Calculated properties

According to DFT-r2SCAN, Ga2InNAs2 (space group No. 1) has a mean density of states in a window of roughly ±0.4 eV centred on EF of 0.064 states/eV per atom.

At the PBEsol+U level, a neutral O vacancy (site 3 of 3) in Gd2Si2O7 (space group No. 12) (33-atom cell) shows a total spin magnetic moment of the cell of 42 μ_B and a maximum site-projected spin moment of 6.852 μ_B.

According to DFT (LDA), Pd substituting for Au (next to 7 Ag, 3 Au and 2 Sn) in Au5Ag5Sn2 (space group C2/m) (1 in 15) has a mean density of states in a window of roughly ±0.4 eV centred on EF of 0.302 states/eV per atom.

According to DFT-r2SCAN, Nb on the Cr site in NiMn2Cr (space group No. 225) (1 in 8) (remark: doubtful) has a mean density of states in a window of roughly ±0.4 eV centred on EF of 0.583 states/eV per atom, a spin polarization ratio near the Fermi energy of 4.13 %, a total spin magnetic moment of the cell of 44.75 μ_B and a maximum site-projected spin moment of 3.788 μ_B.

According to DFT-HSE06, a (010)-oriented surface of Ni3Sb2As2 (space group No. 14) (15.9 Å film) has a calculated electronic band gap of 0.00 eV.

According to vdW-DF2, Nb on the vanadium site in A15 NiV3 (1 in 24) (remark: doubtful: it includes the strain energy of another functional's geometry) has a substitution energy of 0.34 eV.

According to DFT-HSE06, a neutral Ga vacancy in GaIn2P3 (space group No. 25) (24-atom cell) has a calculated HOMO-LUMO energy gap ΔEHL of 0.000 eV.

At the SOGGA level, a (001)-oriented surface of TiCaF6 (space group No. 225) (4.1 Å film) shows an IP of 8.83 eV.

At the DFT-PBEsol level, a (100)-oriented surface of PdGeBi (space group No. 12) (8.8 Å film) shows a work function φ of 4.26 eV.

According to HISS, a (100)-oriented surface of Na3H2I (space group No. 71) (8.6 Å film) has a calculated Eg (direct) of 4.822 eV.

At the DFT-HSE06 level, P on the B site in W2B (space group No. 140) (1 in 8) shows a mean density of states in a window of roughly ±0.4 eV centred on EF of 0.418 states/eV per atom.

At the DFT (LDA) level, Al on the Ga site in Ga3RuMg2 (space group No. 166) (1 in 12) shows a mean density of states in a window of roughly ±0.4 eV centred on EF of 0.402 states/eV per atom.

At the SG4 level, Al2CuIr2MnZr2 (space group No. 115) shows a mean density of states in a window of roughly ±0.4 eV centred on EF of 0.520 states/eV per atom.

At the PET-OMat-S (machine-learned potential) level, a (110)-oriented surface of Cu2YMg (space group No. 225) (7.0 Å film) shows a surface energy σ of 1.00 J m-2.

At the sX-LDA level, a (11-20)-oriented surface of AlBN2 (space group No. 160) (5.7 Å film) shows a calculated Eg (direct) of 3.703 eV.

According to DFT-r2SCAN, GaAuTi4C2 (space group No. 187) has a unit-cell edge length a of 3.064 Å, a lattice parameter c of 13.50 Å, a D_calc of 7.296 g/cm³, an avg. NN distance rNN of 2.293 Å and a closest atom–atom distance of 2.110 Å.

At the DFT-PBEsol level, Fe on the Hg site in HgCu2SiSe4 (space group No. 31) (1 in 4) shows a calculated HOMO-LUMO energy gap ΔEHL of 0.147 eV.

At the DFT (LDA) level, Pt substituting for In in D019 Ti3In (space group P63/mmc) (1 in 6) shows a mean density of states in a window of roughly ±0.4 eV centred on EF of 1.368 states/eV per atom.

At the PET-OMat-S (machine-learned potential) level, Ba2SiTeS3 (space group No. 9) shows a vt (polycrystal) of 1.862 km/s and a Debye temperature derived from elastic moduli of 196.1 K.

According to DFT-HSE06, Cd2Pb4S3Se3 (space group No. 12) has a calculated electronic band gap of 0.96 eV.

According to sX-LDA, a (11-20)-oriented surface of AuLaAsH (space group No. 156) (6.5 Å film) has a calculated Eg (direct) of 1.185 eV.

At the DFT-HSE06 level, V2Sc (space group No. 139) shows a calculated electronic band gap of 0.00 eV.

At the DFT-PBEsol level, a (010)-oriented surface of Ru6ZrHf5 (space group No. 65) (6.8 Å film) shows a surface energy σ of 2.59 J m-2.

According to DFT-r2SCAN, a (110)-oriented surface of PtRhFeMg (space group No. 216) (6.4 Å film) has a mean density of states in a window of roughly ±0.2 eV centred on EF of 0.519 states/eV per atom, a spin polarization ratio near the Fermi energy of -45.71 % and a maximum site-projected spin moment of 3.501 μ_B.

At the PBEsol+DMFT level, a neutral Si-on-Cu antisite in Cu2MnSiS4 (space group Pmn21) (32-atom cell) shows a maximum long-time d-shell magnetic moment in the paramagnetic phase of 4.771 μ_B and a maximum instantaneous local moment of a d shell of 4.796 μ_B.

According to DFT-r2SCAN, Ga2AgLa8 (space group No. 12) has a cell volume per atom of 31.4 A^3/atom.

According to DFT-PBEsol, a (10-10)-oriented surface of PtCaGe (space group No. 189) (12.1 Å film) has a surface energy σ of 1.08 J m-2.

According to HISS+SOC, a (001)-oriented surface of Al8Ir2V (space group No. 71) (16.6 Å film) has a calculated electronic band gap of 0.00 eV.

According to r2SCAN+SOC, a (001)-oriented surface of InAu5Pd6 (space group No. 71) (6.2 Å film) (remark: doubtful: the k-mesh, or the interpolation on it, may be too coarse) has a work function φ of 5.14 eV.

According to DFT-PBEsol, B substituting for C in TaMoC2 (space group P-3m1) (1 in 18) has a mean density of states in a window of roughly ±0.4 eV centred on EF of 0.583 states/eV per atom.

At the DFT-HSE06 level, a film, in (010) orientation, of Cu5Pd6Ge (about 13 Å thick (on the ordered crystal's own axes), with Ag for the outermost Cu) shows a work function φ of 4.53 eV.

According to HISS, Mn2GaLiO6 (space group No. 146) has a C13 of 132.4 GPa, a C33 of 368.5 GPa, a C44 of 144.9 GPa, a maximum site-projected spin moment of 2.783 μ_B and an isotropic Poisson ratio (VRH) of 0.242.